Calculated properties

Within the study of doping limits (r2SCAN, against HSE06's band edges), orthorhombic magnesium germanium nitride (No. 33) is found to have a lowest Fermi level attainable by p-type doping, referenced to the VBM of 1.15 eV and an E_C − E_F at the n-type doping limit of 0.73 eV.
Within the study of doping limits (r2SCAN, against HSE06's band edges), ZrSnO4 (No. 65) is found to have a lowest Fermi level attainable by p-type doping, referenced to the VBM of 0.88 eV and an E_C − E_F at the n-type doping limit of -0.54 eV.